Task: estimate the r²SCAN result for Ba2Pd4SnAs3 (space group P-4m2).
Answer: volume 21.9 Å³ per atom

Q: What does r²SCAN give for BiZnF6 (space group P-31c) (remark: metallic, and in good metals electrons carry most of the heat)?
A: The bulk over shear modulus is 1.19, the longitudinal sound speed is 3.16 km/s, the transverse sound speed is 1.99 km/s, the mean sound speed is 2.19 km/s, the Debye temperature is 268 K and the minimum lattice thermal conductivity is 0.67 W/(m K).

Q: What does r²SCAN+rVV10 give for HfBr4 (hafnium bromide) (space group P2/c, #13)?
A: The calculated least direct gap is 3.49 eV and the calculated band gap with spin-orbit coupling is 3.35 eV.

Q: What does r²SCAN give for Sr2AgIn3Ga4 intermetallic (space group P-4m2, #115)?
A: The mean Bader basin volume (Sr) is 20.7 Å³, the mean Bader basin volume (Ag) is 24.5 Å³, the mean Bader basin volume (In) is 26.9 Å³ and the mean Bader basin volume (Ga) is 23.4 Å³.